We ran DFT-r2SCAN on cubic Laves phase UAl$_{2}$ and found that its wavelength of the reflectance dip is 440 nm and its R at the reflectance dip is 57 %.

We ran DFT-r2SCAN on BaPd$_{2}$Ge (space group #166) and found that its wavelength of the reflectance dip is 630 nm and its R at the reflectance dip is 46 %.

When LaAuZnGe$_{2}$ (space group #119) is calculated with DFT-r2SCAN, the wavelength of the reflectance dip is 540 nm and the R at the reflectance dip is 52 %.

When RhRu2U (space group P4/mmm) is calculated with DFT-r2SCAN, the wavelength of the reflectance dip is 520 nm and the R at the reflectance dip is 59 %.